Simulation summary

Compound, Space group, Method, Average DOS within approximately ±0.2 eV of the Fermi level [states/eV per atom], Average band velocity magnitude at EF [10⁵ m/s]
CaGeSi, "R3m, no. 160", optB86b-vdW, 0.189, 4.309